Simulation summary

When ordered Y2Si0.5Ge0.5S [Cmmm] is calculated with DFT (PBEsol), the DOS within ~0.2 eV of E_F is 0.203 states/eV per atom.
We ran hybrid DFT (HSE06) on GdTe2 [P4/nmm] (+1% uniaxial strain along [001]) (remark: doubtful) and found that its DOS within ~0.2 eV of E_F is 0.147 states/eV per atom.
We ran r²SCAN+SOC on Au6InSb [Pmm2] (uniaxial [100] strain of +3%) (remark: doubtful: the k-mesh, or the interpolation on it, may be too coarse) and found that its DOS within ~0.2 eV of E_F is 0.290 states/eV per atom.
We ran DFT (PBEsol) on KHgCl3 [Pm-3m] and found that its DOS within ~0.2 eV of E_F is 0.128 states/eV per atom, its Hill-averaged shear modulus G_H is 9.59 GPa, its Hill-averaged Young's modulus is 26.32 GPa, its C11 is 54.95 GPa, its C12 is 24.02 GPa and its C44 is 6.89 GPa.
When Nb6FeBi2 [P-62m] (-3% equibiaxial strain in (11-20)) is calculated with DFT (r2SCAN), the DOS within ~0.2 eV of E_F is 0.699 states/eV per atom, the energy difference ΔE with respect to the unstrained lattice is 20.25 meV per atom and the ⟨σ_∥⟩ (tension positive) is -6.089 GPa.
When L21 MnCo2Al (+0.8% equibiaxial strain in (110)) is calculated with DFT (PBEsol), the DOS within ~0.2 eV of E_F is 0.534 states/eV per atom, the average v_F is 1.520 10⁵ m/s, the highest spin moment of any atom is 2.622 μB, the energy difference ΔE with respect to the unstrained lattice is 1.922 meV per atom and the ⟨σ_∥⟩ (tension positive) is 3.426 GPa.
When NdS3 [Cmcm] (at 0.5 GPa) is calculated with rev-vdW-DF2, the DOS within ~0.2 eV of E_F is 0.677 states/eV per atom, the spin polarization ratio near the Fermi energy is 73.97 % and the highest spin moment of any atom is 2.804 μB.
When CuGe4Se3Te2 [I4mm] is calculated with optB88-vdW, the DOS within ~0.2 eV of E_F is 0.495 states/eV per atom.
When Mn2Au3 [I4/mmm] (+3% biaxial strain in the (001) plane, other dimensions held) is calculated with rSCAN, the DOS within ~0.2 eV of E_F is 0.387 states/eV per atom, the spin polarization ratio near the Fermi energy is -23.62 % and the highest spin moment of any atom is 4.204 μB.
When NbSn2S5Se [P3m1] (uniaxial [11-20] strain of -2.25%) is calculated with hybrid DFT (HSE06), the DOS within ~0.2 eV of E_F is 0.186 states/eV per atom.
We ran DFT (LDA) on HfTa3Nb4 [Cmmm] and found that its DOS within ~0.2 eV of E_F is 1.599 states/eV per atom.
We ran SCAN on Mo3GeSi5 [I4mm] (+2% equibiaxial strain in (110)) and found that its DOS within ~0.2 eV of E_F is 0.078 states/eV per atom.